Computed values

formula; symmetry; method; remark; energy relative to the composition-weighted average of PdAgO2 and NiAgO2 in their P2/m forms [meV/atom]
NiPdAg2O4; P2/m, No. 10; PET-OMAD-S (machine-learned potential); doubtful: the cell and its end members may not have kept one structure; 31.10